With r2SCAN, we obtain for substitutional Ti on the Y site (TiY) in InNiY [P31m] (1 in every 9 substituted) a density of states within about 0.4 eV of the Fermi energy of 0.662 states/eV per atom.

Calculations on substitutional B on the N site (BN) in Ge$_{3}$NZr$_{5}$ [P6$_{3}$/mcm] (1 in every 4 substituted) with optB88-vdW yield a density of states within about 0.4 eV of the Fermi energy of 0.497 states/eV per atom.

With BEEF-vdW, we obtain for Ir substituting for Pd in MgPdNiO4 [Imma] (1 in 4) a density of states within about 0.4 eV of the Fermi energy of 0.308 states/eV per atom, a spin polarisation near the Fermi level of 39.47 %, a cell spin magnetic moment of 6.72 Bohr magnetons and a maximum site-projected spin moment of 1.427 Bohr magnetons.

With PBEsol, we obtain for substitutional Mn on the Ti site (MnTi) in In$_{5}$Ti$_{2}$ [P4/mbm] (1 in every 8 substituted) a density of states within about 0.4 eV of the Fermi energy of 0.673 states/eV per atom, a spin polarisation near the Fermi level of 2.65 %, a cell spin magnetic moment of 2.08 Bohr magnetons and a maximum site-projected spin moment of 3.416 Bohr magnetons.

With HISS, we obtain for an ultrathin sheet of IrNi$_{3}$Se$_{8}$ a density of states within about 0.4 eV of the Fermi energy of 0.311 states/eV per atom.

Calculations on substitutional W on the Ta site (WTa) in Mo$_{3}$Ta [P4/nmm] (1 in every 8 substituted) with r2SCAN yield a density of states within about 0.4 eV of the Fermi energy of 0.461 states/eV per atom.

Calculations on a neutral missing Pt atom (VPt) in MgPtRhSc [F$\bar{4}$3m] (32-atom supercell) with r2SCAN+SOC yield a density of states within about 0.4 eV of the Fermi energy of 0.412 states/eV per atom.

With GFN1-xTB (tight binding), we obtain for a neutral missing C atom (VC) in CGe$_{7}$ [R3m] (biaxial ε$_{∥}$ = -1.6% on (111), 32 atoms/cell) (remark: doubtful: it relaxed to a cell whose proportions differ from the given one's by over 8%) a density of states within about 0.4 eV of the Fermi energy of 0.398 states/eV per atom.

Calculations on MgCu4In [F-43m] with TM yield a density of states within about 0.4 eV of the Fermi energy of 0.402 states/eV per atom.

Calculations on Zn$_{3}$Zr [Pm$\bar{3}$m] with TM yield a density of states within about 0.4 eV of the Fermi energy of 0.642 states/eV per atom.

With r2SCAN, we obtain for Cs$_{2}$Fe$_{4}$P$_{3}$Sb [Amm2] a density of states within about 0.4 eV of the Fermi energy of 0.864 states/eV per atom.

Calculations on a neutral Ga-on-Cu antisite (site 2 of 2) in Cu6InGa [P-6m2] (24-atom cell) with HISS yield a density of states within about 0.4 eV of the Fermi energy of 0.227 states/eV per atom.

Calculations on Ra2Si [Fm-3m] with PBEsol yield a density of states within about 0.4 eV of the Fermi energy of 0.574 states/eV per atom.

Calculations on C$_{6}$Ta$_{3}$TiV$_{2}$ [P3m1] with r2SCAN+rVV10 yield a density of states within about 0.4 eV of the Fermi energy of 0.391 states/eV per atom.

Calculations on substitutional Y on the Hf site (YHf) in HfNiP [Pnma] (1 in every 8 substituted) with HSE12 yield a density of states within about 0.4 eV of the Fermi energy of 0.294 states/eV per atom.

With r2SCAN+SOC, we obtain for L12 Au$_{3}$Cu a density of states within about 0.4 eV of the Fermi energy of 0.296 states/eV per atom.